{"compound": "clean (001) surface of silicon with 2×1 periodicity", "system": "reaction SiH2Cl2(g) → SiHCl2* + H* (dissociative adsorption; SiHCl2 goes to the Sb atom and H to the Si atom) at the two atoms of one dimer (bare Si and bare Sb), 2.36 nm² cell", "method": "RPBE//r2SCAN+rVV10", "remark": "r2SCAN+rVV10 missed its lab check on barriers; a bare dimer is flat rather than buckled in some state; a lower path may exist; the saddle covers only part of the step", "ΔE‡ (from the adsorbed state) [eV]": 0.35, "ΔETS with reactants at infinite separation as reference [eV]": 0.52}
{"compound": "β-ZrF₄(100) plus one ZrF₄ formula unit", "system": "ligand transfer F* + HBr → Br* + HF, which hands Br to the added Zr atom (originally bonded to 6 F), 1.54 nm² cell", "method": "HSE06-D3(BJ)//r2SCAN+rVV10", "remark": "r2SCAN+rVV10 missed its lab check on barriers", "barrier height measured from the adsorbed state [eV]": 0.44, "saddle-point energy relative to the separated reactants [eV]": -0.07, "reverse activation energy from the adsorbed products [eV]": 0.24}
{"compound": "chlorinated α-Al₂O₃(0001), with 5.1 terminal Cl and 5.1 bridging OH per nm²", "system": "reaction O-H* + AlMe2(OiPr) → O-AlMe(OiPr)* + CH4 (first ligand exchange), 1.37 nm² cell", "method": "ωB97M-V//r2SCAN+rVV10", "remark": "r2SCAN+rVV10 missed its lab check on barriers", "ΔE‡ (from the adsorbed state) [eV]": 1.25, "ΔETS with reactants at infinite separation as reference [eV]": -0.21, "reverse activation energy from the adsorbed products [eV]": 2.37, "maximum uphill energy along the full pathway through desorption, from any state to any later one [eV]": 1.25}
{"compound": "hydroxylated hexagonal La₂O₃(0001) (10.0 OH nm⁻²)", "system": "reaction O-H* + O-La(C5H5)2* → (O)2La(C5H5)* + CpH (later ligand exchange; following O-H* + LaCp3 → O-La(C5H5)2* + CpH; the grafted La is bonded to one O and two OH of the surface), 1.20 nm² cell", "method": "HSE06-D3(BJ)//r2SCAN+rVV10", "remark": "r2SCAN+rVV10 missed its lab check on barriers", "barrier height [eV]": 1.16, "reverse activation energy from the adsorbed products [eV]": 0.08, "maximum uphill energy along the full pathway through desorption, from any state to any later one [eV]": 1.89}
{"compound": "Si(111) with one H on each top Si atom", "system": "etch step (*Si)SiBr3 + Br(g) → *Si• + SiBr4(g) (Br• breaking the last Si-Si back bond; once the site has reacted with 2 HBr), 1.15 nm² cell", "method": "RPBE//r2SCAN+rVV10", "remark": "r2SCAN+rVV10 missed its lab check on barriers; semilocal DFT tends to lower or remove radicals' barriers; the path was followed in a higher electronic state", "barrier height measured from the adsorbed state [eV]": 0.65}
{"compound": "GaN(0001) with three F for every four top Ga atoms", "system": "etch step *GaF + *N + HF(g) + H2O(g) → *GaF-F + *N-H + H2O(g), where F is shared with Ga (HF splitting its H-F bond over GaF and N, with H2O as the proton's relay), at a site where one N atom starts bonded to Ga at 1.95, Ga at 1.97, Ga at 1.98, Ga at 1.99 Å, 1.05 nm² cell", "method": "ωB97M-V//r2SCAN+rVV10", "remark": "not checked against measurements; a barrierless path may exist; a higher saddle may lie on the way; a lower path may exist; other bonds change too; the barrier may be largely the molecule's release from another site; the polar slab has an unscreened field; the saddle covers only a later part of the step", "barrier height measured from the adsorbed state [eV]": 2.44, "saddle-point energy relative to the separated reactants [eV]": -0.69}
{"compound": "α-cristobalite SiO₂ cut along the (101) plane and hydroxylated to 4.9 Q³ Si–OH groups per nm²", "system": "etch step (*NH)SiF(CH3)2 + HF(g) + H2O(g) → *NH2 + H2O(g) + SiF2(CH3)2(g) (HF breaking the last Si-N back bond, with H2O as the proton's relay), 1.63 nm² cell", "method": "r2SCAN+rVV10", "remark": "this method missed its lab check on barriers; a higher saddle may lie on the way", "barrier height ΔE‡ above the adsorbed pre-reaction complex [eV]": 0.70, "saddle-point energy relative to the separated-reactant asymptote [eV]": -0.70, "reverse activation energy relative to the adsorbed products [eV]": 0.85, "largest forward energy span between any two states of the reaction profile, including desorption [eV]": 0.96}
{"compound": "Ge(001)-(2×1), bare except at the reaction site", "system": "reaction I* + H* → HI(g) (recombinative desorption) at the two atoms of one dimer (Ge-I and Sn-H), 2.56 nm² cell", "method": "rev-vdW-DF2//r2SCAN+rVV10", "remark": "r2SCAN+rVV10 missed its lab check on barriers", "barrier height [eV]": 1.15, "reverse activation energy from the adsorbed products [eV]": 0.04, "maximum uphill energy along the full pathway through desorption, from any state to any later one [eV]": 1.54}
{"compound": "β-Si₃N₄(0001) with F and NH coverages of 6.0 and 6.0 nm⁻², respectively", "system": "ligand transfer F* + AlCl2(CH3) → Cl* + AlFCl(CH3), which hands Cl to a top Si atom (originally bonded to 3 N and 1 F), 1.50 nm² cell", "method": "rev-vdW-DF2//r2SCAN+rVV10", "remark": "r2SCAN+rVV10 missed its lab check on barriers; a higher saddle may lie on the way; a lower path may exist", "barrier height measured from the adsorbed state [eV]": 1.39, "saddle-point energy relative to the separated reactants [eV]": 0.62, "reverse activation energy from the adsorbed products [eV]": 1.09}
{"compound": "hydrogenated amorphous silicon (a-Si:H) containing 10% hydrogen (H₁₂Si₁₀₈ supercell)", "system": "reaction Si-Si + CH3OH → Si-OCH3 + H-Si of one molecule with one Si-Si bond, at one 2.47 Å bond picked for a low transition state, with the attacked Si bonded to 4 Si, and the leaving Si to 4 Si at angles of 102°, 104° and 135° to the bond", "method": "PBE0-D3(BJ) on r2SCAN+rVV10 geometries", "remark": "barely checked against measurements; a learned potential made the glass; other bonds change too; probably about 0.2 eV too low, to judge by coupled cluster on molecules; the highest of 3 saddles; includes the molecule's move from another atom, where it may react more easily", "activation energy relative to the molecule's lowest-energy state next to the bond [eV]": 1.06}
{"compound": "Si₀.₅Ge₀.₅(100), with OH on each dimer's Si and H on its Ge, on alternate sides of the row", "system": "reaction O-H* + InMe3 → O-InMe2* + CH4 (first ligand exchange), 1.22 nm² cell", "method": "HSE06-D3(BJ)//r2SCAN+rVV10", "remark": "r2SCAN+rVV10 missed its lab check on barriers; one random arrangement of the alloy", "ΔE‡ (from the adsorbed state) [eV]": 0.81, "ΔETS with reactants at infinite separation as reference [eV]": -0.26, "reverse activation energy from the adsorbed products [eV]": 1.39}
{"compound": "Ge(111), with one H on each top Ge atom", "system": "etch step (*Ge)2Ge(OH)2 + H2O(g) → (*Ge)Ge(OH)3 + *GeH (H2O breaking the Ge-Ge back bond; once the site has reacted with 1 H2O), 1.25 nm² cell", "method": "RPBE//r2SCAN+rVV10", "remark": "r2SCAN+rVV10 missed its lab check on barriers", "barrier height ΔE‡ above the adsorbed pre-reaction complex [eV]": 1.72, "saddle-point energy relative to the separated-reactant asymptote [eV]": 1.48, "reverse barrier height [eV]": 0.85}
{"compound": "clean AlN(11-20)", "system": "reaction GeH4(g) → GeH3* + H* (dissociative adsorption; GeH3 goes to the N atom and H to the Al atom) at two bonded surface atoms (bare Al and bare N), 1.07 nm² cell", "method": "r2SCAN+rVV10", "remark": "this method missed its lab check on barriers", "intrinsic activation energy (adsorbed state to transition state) [eV]": 0.61, "saddle-point energy relative to the reactant asymptote [eV]": -0.02, "activation barrier for the reverse reaction [eV]": 1.19}
{"compound": "uncovered Nb(110) surface", "system": "reaction N2H4 → NHNH2* + H* (dissociative adsorption), 1.23 nm² cell", "method": "RPBE//r2SCAN+rVV10", "remark": "r2SCAN+rVV10 missed its lab check on barriers", "ΔE‡ (from the adsorbed state) [eV]": 0.55, "ΔETS with reactants at infinite separation as reference [eV]": -0.28, "activation energy of the reverse reaction [eV]": 1.55}
{"compound": "otherwise H-covered diamond(001)-2×1", "system": "reaction CH3* + H* → CH4(g) (recombinative desorption) at the two atoms of one dimer (C-CH3 and C-H), 1.01 nm² cell", "method": "r2SCAN+rVV10", "remark": "this method missed its lab check on barriers; a higher saddle may lie on the way; the saddle covers only part of the step", "barrier height [eV]": 3.92, "reverse activation energy from the adsorbed products [eV]": 1.05}
{"compound": "uncovered Co(0001) surface", "system": "reaction Br* + H* → HBr (ligand's removal by adsorbed hydrogen; following HBr → Br* + H*), 0.84 nm² cell", "method": "RPBE//r2SCAN+rVV10", "remark": "not checked against measurements; a higher saddle may lie on the way; a lower path may exist", "barrier height [eV]": 1.74, "reverse activation energy from the adsorbed products [eV]": 0.01, "maximum uphill energy along the full pathway through desorption, from any state to any later one [eV]": 1.74}
{"compound": "hydrogenated amorphous silicon carbide (a-SiC:H, 42 at.% H, Si₄₀C₄₄H₆₀ cell)", "system": "reaction Si-CH3 + H2S → Si-SH + CH4 of one molecule with one Si-CH3 bond, at the bond with the lowest transition state found", "method": "r2SCAN+rVV10", "remark": "barely checked against measurements; the glass is a bond-switching model; probably about 0.2 eV too low, to judge by coupled cluster on molecules", "activation energy relative to the molecule's lowest-energy state next to the bond [eV]": 1.92}
{"compound": "clean tetragonal SrTiO₃(001) with TiO₂ as the outermost layer", "system": "etch step CH2F2(g) → CH2F (on 1 O and 1 Ti) + F (on 1 Ti) (CH2F2 breaking its C-F bond), 1.21 nm² cell", "method": "rev-vdW-DF2//r2SCAN+rVV10", "remark": "not checked against measurements", "barrier height measured from the adsorbed state [eV]": 1.19, "saddle-point energy relative to the separated reactants [eV]": 0.68, "activation energy of the reverse reaction [eV]": 2.73, "effective barrier, defined as the largest rise from any state to a later state [eV]": 1.19}
{"compound": "clean InN (10-10) facet", "system": "reaction NH3(g) → NH2* + H* (dissociative adsorption; NH2 goes to the In atom and H to the N atom) at two top atoms that face each other across a trough (bare In and bare N), 1.61 nm² cell", "method": "HSE06-D3(BJ)//r2SCAN+rVV10", "remark": "r2SCAN+rVV10 missed its lab check on barriers", "ΔE‡ (from the adsorbed state) [eV]": 0.14, "ΔETS with reactants at infinite separation as reference [eV]": -1.31, "activation energy of the reverse reaction [eV]": 0.38}
{"compound": "clean Si(001)-2×1", "system": "reaction Bi (second layer) + Si (top layer) → Bi (top layer) + Si (second layer) (direct exchange between the top two layers; the two bonded atoms swap places directly, with no adatom or vacancy to help), 2.36 nm² cell", "method": "rev-vdW-DF2//r2SCAN+rVV10", "remark": "not checked against measurements", "ΔE‡ (from an intermediate) [eV]": 0.57, "reverse activation barrier, largest minimum-to-saddle rise [eV]": 1.75}
{"compound": "non-crystalline InGaZnO₄ with 6.9 surface OH per nm²", "system": "reaction O-H* + O-Ta(NtBu)(NEt2)2* → (O)2Ta(NtBu)(NEt2)* + HNEt2 (later ligand exchange; following O-H* + Ta(NtBu)(NEt2)3 → O-Ta(NtBu)(NEt2)2* + HNEt2; the grafted Ta is bonded to two O of the surface), 1.16 nm² cell", "method": "rev-vdW-DF2//r2SCAN+rVV10", "remark": "r2SCAN+rVV10 missed its lab check on barriers; a higher saddle may lie on the way; a lower path may exist; one patch of a glass that a learned potential made", "barrier height [eV]": 0.88, "reverse activation energy from the adsorbed products [eV]": 0.12, "maximum uphill energy along the full pathway through desorption, from any state to any later one [eV]": 1.14}
{"compound": "hydroxylated wurtzite ZnO(0001) surface with a bridging OH density of 5.6 nm⁻²", "system": "reaction O-SnCl3* + H2O → O-SnCl2(OH)* + HCl (co-reactant's ligand exchange; following O-H* + SnCl4 → O-SnCl3* + HCl; the grafted Sn is bonded to one O and one OH of the surface), 1.08 nm² cell", "method": "HSE06-D3(BJ)//r2SCAN+rVV10", "remark": "r2SCAN+rVV10 missed its lab check on barriers; a higher saddle may lie on the way; the barrier may be largely the molecule's release from another site; the polar slab has an unscreened field; the saddle may be that of another motion", "ΔE‡ (from the adsorbed state) [eV]": 1.61, "ΔETS with reactants at infinite separation as reference [eV]": 0.20, "ΔE‡_rev (referenced to an intermediate) [eV]": 0.13, "maximum uphill energy along the full pathway through desorption, from any state to any later one [eV]": 2.08}
{"compound": "clean InAs(111)B(2×2) slab", "system": "reaction PH3(g) → PH2* + H* (dissociative adsorption) at two atoms of one trimer (bare As and bare As), 1.92 nm² cell", "method": "rev-vdW-DF2//r2SCAN+rVV10", "remark": "r2SCAN+rVV10 missed its lab check on barriers", "ΔE‡ (from the adsorbed state) [eV]": 2.07, "ΔETS with reactants at infinite separation as reference [eV]": 1.78, "energetic span of the reaction path (largest rise from any state to a later one) [eV]": 2.07}
{"compound": "clean GaAs(110), strained by −1.5% in its plane", "system": "reaction Ga(CH3)3(g) → Ga(CH3)2* + CH3* (dissociative adsorption; Ga(CH3)2 goes to the As atom and CH3 to the Ga atom) at two bonded surface atoms (bare Ga and bare As), 1.31 nm² cell", "method": "r2SCAN+rVV10", "remark": "this method missed its lab check on barriers; no saddle was found; the barrier from the intact adsorbed state is unknown", "activation energy relative to the initial point of the path [eV]": 0.00}
{"compound": "bare rutile TiO2(110)", "system": "reaction SiH3(NiPr2) → SiH3* + NiPr2* (dissociative adsorption), 1.15 nm² cell", "method": "HSE06-D3(BJ)//r2SCAN+rVV10", "remark": "r2SCAN+rVV10 missed its lab check on barriers; sensitive to the slab's thickness", "ΔE‡ (from the adsorbed state) [eV]": 0.99, "ΔETS with reactants at infinite separation as reference [eV]": -0.24, "activation energy of the reverse reaction [eV]": 1.63, "energetic span of the reaction path (largest rise from any state to a later one) [eV]": 0.99}
{"compound": "fluorinated rutile SnO2(110), with 4.7 terminal F and 4.7 bridging F per nm²", "system": "etch step *SnF2 + HCl(g) → *SnF2-Cl + H (on 1 O) (HCl splitting its H-Cl bond), at a site with one Sn that starts bonded to O at 2.02, O at 2.02, O at 2.03, O at 2.03, F at 2.08 and F at 2.08 Å, 1.29 nm² cell", "method": "HSE06-D3(BJ)//r2SCAN+rVV10", "remark": "not checked against measurements; may be too low, as electrons may enter the slab's coarsely sampled conduction band; sensitive to the slab's thickness", "barrier height ΔE‡ above the adsorbed pre-reaction complex [eV]": 1.39, "overall Ea (max. rise from any state to a later state) [eV]": 1.39}
{"compound": "clean GaN (10-10) facet", "system": "reaction NH3(g) → NH2* + H* (dissociative adsorption; NH2 goes to the In atom and H to the N atom) at two bonded surface atoms (bare In and bare N), 1.32 nm² cell", "method": "RPBE//r2SCAN+rVV10", "remark": "r2SCAN+rVV10 missed its lab check on barriers", "ΔE‡ (from the adsorbed state) [eV]": 0.80, "ΔETS with reactants at infinite separation as reference [eV]": -0.31, "activation energy of the reverse reaction [eV]": 1.22}
{"compound": "Ru(0001) bearing 1.0 terrace I per nm²", "system": "etch step *RuI + *I → RuI2(g) (the Ru is an adatom, and takes I from the terrace), 1.01 nm² cell", "method": "r2SCAN+rVV10", "remark": "not checked against measurements; the initial surface has a lower form", "activation energy barrier [eV]": 0.14}